Computed values

Mg2GaCr3S8 (R-3m, #166); r2SCAN; absolute value of the nuclear quadrupole coupling constant of gallium 3.49 MHz; highest ν_NQR(Ga) 1.75 MHz; Vzz(Cr) -1.00 ×10²¹ V/m²; EFG asymmetry parameter η at the Cr site 0.61; absolute value of the nuclear quadrupole coupling constant of chromium 3.63 MHz; highest ν_NQR(Cr) 1.92 MHz